DFT results

PBEsol+D3 run on C3BrN (P21/m), at 2 GPa finished: volume = 15.0 Å³/atom
r2SCAN meta-GGA run on AgSbS (Pmn21) finished: density of states within about 0.2 eV of the Fermi level = 0.302 states/eV per atom, shear modulus (Hill average) = 14.62 GPa, Young's modulus (Hill average) = 40.33 GPa, Poisson's ratio (Hill average) = 0.379, longitudinal speed of sound in a polycrystal = 3.482 km/s, transverse speed of sound in a polycrystal = 1.538 km/s
DFT (PBEsol) run on FrCs4HBr4 (I4/m) (remark: doubtful: the cell and its end members may not have kept one structure) finished: energy of mixing from Fr5HBr4 and Cs5HBr4 in the I4/m structure = 0.467 meV/atom
HSE06 hybrid DFT run on Nb1 Ni2 Ta3 W6 (Immm) finished: formation energy = 0.12 eV/atom
DFT (PBEsol) run on MgSc2GeO6 (P-3m1), +0.8% biaxial strain in the (0001) plane finished: energy relative to the unstrained cell = 0.808 meV/atom, mean in-plane stress, positive in tension = 1.411 GPa
DFT (PBEsol) run on As2 Co2 Zr1 (I4/mmm) finished: density of states within about 0.2 eV of the Fermi level = 0.482 states/eV per atom, spin polarisation near the Fermi level = -8.71 %, largest spin moment on one atom = 0.564 μB
HSE06 hybrid DFT run on Al2 In4 P3 Sb3 (P3m1) finished: calculated smallest direct gap = 0.155 eV
PET-OMat-S (machine-learned potential) run on Cd3HgS2Se2 (P3m1) finished: elastic constant C44 = 14.26 GPa, Poisson's ratio (Hill average) = 0.347, longitudinal speed of sound in a polycrystal = 3.502 km/s, transverse speed of sound in a polycrystal = 1.694 km/s, elastic Debye temperature = 186.2 K